Calculated properties

According to DFT (PBEsol), La₂AuZnSi₂ in P-6m2 has an average DOS within approximately ±0.2 eV of the Fermi level of 0.896 states/eV per atom, a Voigt–Reuss–Hill shear modulus of 45.19 GPa, a Young's modulus (Voigt–Reuss–Hill average) of 115.9 GPa, an elastic constant C11 of 167.7 GPa, an elastic constant C12 of 63.25 GPa and an elastic constant C13 of 64.07 GPa.

At the PBEsol+DMFT level, Ir₄Co₆NiPtAl₄ in Fmmm shows a largest persistent d-electron local moment in the paramagnet of 0.634 μ_B, a max. d-shell μ_inst of 1.567 μ_B and a quasiparticle mass enhancement factor m*/m_b of 1.683.

At the DFT (r2SCAN) level, Pb substituting for Sr (10-fold site) in Sr3SiO5 in I4/mcm (1 in 12) shows a lattice parameter a of 6.894 angstrom, a length of lattice vector c of 10.78 angstrom, a doped-site bond distance d_avg, averaged over the 10 nearest neighbours of 2.858 angstrom and an atomic volume change ΔΩ/Ω_0 of 0.424 %.

At the hybrid DFT (HSE06) level, a (110)-oriented slab of ScPt₂In (~7 Å thick, outermost In replaced by Cd) (remark: doubtful) shows a work function of 4.53 eV.

At the AK13 level, Mn3WO6 in R-3 (remark: not the ground state) shows an onset of the high-absorption region (α ≥ 10/μm) of 1.638 eV, a R(589 nm) of 23.34 %, a 589 nm refractive index of 2.401, an imaginary part of the refractive index at 589 nm of 0.981, a 193 nm refractive index of 2.105 and an imaginary part of the refractive index at 193 nm of 0.826.

According to DFT (r2SCAN), neutral antisite Si on the Ge sublattice (next to 3 Ge and 1 Si) in SiGe in Imm2 (32-atom supercell, Si-rich conditions) has a formation energy E_f of 0.03 eV.

According to SCAN+rVV10, a neutral Ti-on-Ag antisite in TiAgAl2 in P4/mmm (32-atom cell) has an average DOS within approximately ±0.4 eV of the Fermi level of 0.547 states/eV per atom.

According to DFT (r2SCAN), a neutral P-on-In antisite in InGa3P3As in Amm2 (32-atom cell, from the pure elements) has a formation energy E_f of 2.68 eV.

At the r²SCAN+rVV10 level, an atomically thin sheet of Mg₂SeI₂ in R-3m (3-layer stack) shows an electron effective mass m* of 0.31 m0.

At the SCAN+rVV10 level, a neutral Se vacancy (next to 2 Al and 1 P) in AlPSe3 in C2/m (30-atom cell, from the pure elements) (remark: doubtful: it includes the strain energy of another functional's geometry) shows a formation energy E_f of 1.96 eV.

At the DFT (r2SCAN) level, Cl substituting for O in Bi2O2Te in I4/mmm (1 in 10) (remark: doubtful) shows an energy of substitution of 2.29 eV.

According to HSE12, the (11-20) surface of MgSnF6 in R-3 (13.3 Å film) (remark: doubtful: it includes the strain energy of another functional's geometry) has a surface energy γ of 0.74 J/m².

According to DFT (PBEsol), neutral antisite Mn on the P sublattice in BaMnPF in P4/nmm (32-atom host supercell) (remark: doubtful: the average over energy may be far from the value at the Fermi level itself, and can even change the other way) has a spin polarization near the Fermi level of -32.87 %.

According to HSEsol, a sheet of HfZrTi2Se8 (remark: doubtful: it includes the strain energy of another functional's geometry) has a mixing enthalpy ΔH_mix with respect to HfTiSe₄ and ZrTiSe₄ in the same 2D structure of 0.194 meV per atom.

According to DFT (r2SCAN), PdCu₂Sn₂ (11-20) in P-6m2 (8.8-Å-thick slab) has a surface energy γ of 0.75 J/m².

At the r²SCAN+SOC level, the (010) surface of BaSbAs in P21/m (10.7 Å film) (remark: doubtful: it includes the strain energy of another functional's geometry) shows a surface energy γ of 0.52 J/m².